We ran SevenNet-l3i5 (machine-learned potential) on the (110) surface of Zr2CO [P4/mmm] (9.2 Å film) and found that its E_surf is 1.16 J m⁻².

When the (100) surface of Mg2Hg [Pnma] (9.2 Å film) is calculated with r2SCAN (remark: doubtful: it includes the strain energy of another functional's geometry), the E_surf is 0.73 J m⁻².

We ran LDA on a (0001)-oriented surface of C40 NbSi2 [P6_222, #180] (10.9 Å slab) (remark: doubtful: it includes the strain energy of another functional's geometry) and found that its E_surf is 2.60 J m⁻².

As measured, the (110) surface of GaAs (F-43m) has a surface energy of 0.86 J/m² (zinc-blende, (110) face). We ran PBEsol on a (110)-oriented surface of GaAs (16.1 Å slab) and found that its E_surf is 0.69 J m⁻².

When a (11-20)-oriented surface of VSiC2 [R3m, #160] (4.6 Å slab) is calculated with PET-OMAD-S (machine-learned potential), the E_surf is 2.28 J m⁻².

We ran PET-OMat-S (machine-learned potential) on a (11-20)-oriented surface of InGaNAs [P3m1, #156] (7.4 Å slab) and found that its E_surf is -0.10 J m⁻².

When a (001)-oriented surface of ordered Sc0.8In0.2N [I4/m, #87] (6.8 Å slab) is calculated with rev-vdW-DF2 (remark: doubtful: it includes the strain energy of another functional's geometry), the E_surf is 1.33 J m⁻².

When a (111)-oriented surface of awaruite (FeNi3) (6.0 Å slab) is calculated with r2SCAN (remark: doubtful: it includes the strain energy of another functional's geometry), the E_surf is 2.24 J m⁻².

When a (110)-oriented surface of Fe2Co3Al [P4/mmm, #123] (8.1 Å slab) is calculated with EAM (force field), the E_surf is 1.69 J m⁻².

When the (100) surface of TaNbSb2 [Imm2] (5.5 Å film) is calculated with PBEsol, the E_surf is 1.81 J m⁻².

We ran PBE on a (0001)-oriented surface of Mg3P2 [P-3m1, #164] (13.0 Å slab) (remark: doubtful: it includes the strain energy of another functional's geometry) and found that its E_surf is 0.66 J m⁻².

When a (001)-oriented surface of cubic CoGe (13.9 Å slab) is calculated with optB86b-vdW (remark: doubtful: it includes the strain energy of another functional's geometry), the E_surf is 1.65 J m⁻².

When a (001)-oriented surface of Zr3CN2 [I4/mmm, #139] (20.9 Å slab) is calculated with PBEsol (remark: doubtful: it includes the strain energy of another functional's geometry), the E_surf is 1.47 J m⁻².

When a (010)-oriented surface of In2AuSb3 [Imm2, #44] (14.0 Å slab) is calculated with r²SCAN+rVV10, the E_surf is 0.54 J m⁻².

When HfC (phase not stated) is measured, the mean surface energy is 1.825 J/m² (1773 K, multiphase equilibrium). When a (001)-oriented surface of rock-salt HfC (11.5 Å slab) is calculated with vdW-DF2 (remark: doubtful: it includes the strain energy of another functional's geometry), the E_surf is 1.49 J m⁻².

When a (001)-oriented surface of CoPt [Pmma, #51] (13.7 Å slab) is calculated with AM05 (remark: doubtful: it includes the strain energy of another functional's geometry), the E_surf is 2.31 J m⁻².